Calculated properties

## 3C-SiC in F-43m, Y on C's site, charge +3, Y relaxed off the site, no free-carrier scattering, 1e20 defects/cm³
HSE06 (partly with r2SCAN force constants) + T-matrix and Boltzmann transport results
remark: the same calculation in r2SCAN missed its lab check on dopants that give free carriers; the defect's scattering is probably a little low; from a small supercell, whose images affect the defect strongly
average rate of phonon scattering by defects at 2 THz from bond-stiffness changes alone: 1.2 ns⁻¹
average rate of phonon scattering by defects at 3 THz from bond-stiffness changes alone: 150 ns⁻¹
average rate of phonon scattering by defects at 4 THz from bond-stiffness changes alone: 30 ns⁻¹
average rate of phonon scattering by defects at 6 THz from bond-stiffness changes alone: 120 ns⁻¹
average rate of phonon scattering by defects at 8 THz from bond-stiffness changes alone: 240 ns⁻¹
average rate of phonon scattering by defects at 12 THz from bond-stiffness changes alone: 190 ns⁻¹